Crystal; Space group; Functional; Remark; Total magnetic moment per atom [μB/atom]
Ba2 C1 F12 Li1 O3 Rb1 Th4; Cmme; r²SCAN+rVV10; -; 0.00
Cs1 Te3 Y2; P-6m2; r²SCAN+rVV10; the magnetic order is undecided; 0.05